formula, space group, theory, result
RbTiO(AsO4), "Pna21, #33", r2SCAN meta-GGA, m_e* (DOS) 5.9 mₑ; conduction band effective density of states N_c at 300 K 3.6e+20 cm⁻³; E_CB2 − E_CB1 0.00 eV; hole mass 5.6 mₑ; valence-band density-of-states effective mass 6.1 mₑ; N_V (300 K) 3.7e+20 cm⁻³
K3LaCe2S6, "C2/m, #12", r2SCAN+rVV10, m_e* (DOS) 2.6 mₑ; conduction band effective density of states N_c at 300 K 1.1e+20 cm⁻³; energy offset of the next same-spin conduction band 0.00 eV; spin splitting between the conduction band edges 0.11 eV; valence-band density-of-states effective mass 14 mₑ; N_V (300 K) 1.3e+21 cm⁻³
ordered Rb1.5K0.5LiBi, "P3m1, #156", r2SCAN+rVV10, m_e* (DOS) 0.13 mₑ; conduction band effective density of states N_c at 300 K 1.2e+18 cm⁻³; E_CB2 − E_CB1 1.86 eV; hole mass 1.4 mₑ; valence-band density-of-states effective mass 2.3 mₑ; N_V (300 K) 8.7e+19 cm⁻³
NaCuZrS3, "Cmcm, #63", r2SCAN meta-GGA, m_e* (DOS) 1.6 mₑ; conduction band effective density of states N_c at 300 K 5.3e+19 cm⁻³; E_CB2 − E_CB1 0.00 eV; hole mass 0.68 mₑ; valence-band density-of-states effective mass 1.7 mₑ; N_V (300 K) 5.5e+19 cm⁻³
CeAc2UO8, P2/m, r2SCAN meta-GGA, m_e* (DOS) 3.9 mₑ; conduction band effective density of states N_c at 300 K 1.9e+20 cm⁻³; E_CB2 − E_CB1 0.06 eV; hole mass 1.4 mₑ; valence-band density-of-states effective mass 1.9 mₑ; N_V (300 K) 6.5e+19 cm⁻³
Fe2HfF8, "I-42m, #121", r2SCAN+U, m_e* (DOS) 4.1 mₑ; conduction band effective density of states N_c at 300 K 2.1e+20 cm⁻³; energy offset of the next same-spin conduction band 0.07 eV; valence-band density-of-states effective mass 25 mₑ; N_V (300 K) 3.1e+21 cm⁻³; VB1–VB2 splitting in the spin channel of the VBM 2.02 eV
NaScCrCl6, "C2/c, #15", r2SCAN+U+rVV10, m_e* (DOS) 15 mₑ; conduction band effective density of states N_c at 300 K 1.4e+21 cm⁻³; energy offset of the next same-spin conduction band 0.00 eV; spin splitting between the conduction band edges 0.46 eV; valence-band density-of-states effective mass 15 mₑ; N_V (300 K) 1.5e+21 cm⁻³
BaSr2CuF8, "P-1, #2", r2SCAN meta-GGA, m_e* (DOS) 17 mₑ; conduction band effective density of states N_c at 300 K 1.7e+21 cm⁻³; energy offset of the next same-spin conduction band 3.12 eV; spin splitting between the conduction band edges 3.05 eV; hole mass 22 mₑ; valence-band density-of-states effective mass 10 mₑ
Rb3Na2RhF9, P-3m1, r2SCAN meta-GGA, m_e* (DOS) 23 mₑ; conduction band effective density of states N_c at 300 K 2.7e+21 cm⁻³; energy offset of the next same-spin conduction band 2.26 eV; hole mass 8.8 mₑ; valence-band density-of-states effective mass 16 mₑ; N_V (300 K) 1.6e+21 cm⁻³
Na3FePd2O6, "P-1, #2", r2SCAN+U, m_e* (DOS) 5.5 mₑ; conduction band effective density of states N_c at 300 K 3.2e+20 cm⁻³; energy offset of the next same-spin conduction band 0.01 eV; hole mass 4.1 mₑ; valence-band density-of-states effective mass 7.6 mₑ; N_V (300 K) 5.3e+20 cm⁻³
Rb2BaP2O7, "R32, #155", r2SCAN meta-GGA, m_e* (DOS) 0.52 mₑ; conduction band effective density of states N_c at 300 K 9.5e+18 cm⁻³; E_CB2 − E_CB1 1.94 eV; hole mass 6.1 mₑ; valence-band density-of-states effective mass 6.6 mₑ; N_V (300 K) 4.3e+20 cm⁻³
tetragonal NaGdW2O8, "I-4, #82", r2SCAN meta-GGA, m_e* (DOS) 2.1 mₑ; conduction band effective density of states N_c at 300 K 7.9e+19 cm⁻³; energy offset of the next same-spin conduction band 0.18 eV; spin splitting between the conduction band edges 0.06 eV; hole mass 3.5 mₑ; valence-band density-of-states effective mass 4.9 mₑ